Calculated properties

Compound	Case	Method	Remark	Log10 of the uptake rate on bare SiGe over that on SiO2 (400 °C)
bare Si0.5Ge0.5(100), with buckled dimers (p(2×2)) versus amorphous SiO2 with 4.1 OH per nm²	initial uptake of GeH4 with no inhibitor, precursor at 10 Pa	transition-state theory on r2SCAN+rVV10 (no better than guessing on published processes)	this method missed its lab check on sticking probabilities; first steps on ideal surfaces, not a film's selectivity; one patch of a glass that a learned potential made; the reference surface relaxed to a lower form; the slab has a lower form; this approach missed its lab check on selectivity; uptake on bare SiGe may be too low	11.1